Q: What does HSE06 give for YMgB$_{5}$O$_{10}$ [P2$_{1}$/c]?
A: The theoretical band gap is 7.96 eV.

Q: What does HSE06 give for CaAs$_{2}$O$_{4}$ [P4$_{2}$/mbc]?
A: The theoretical band gap is 3.67 eV.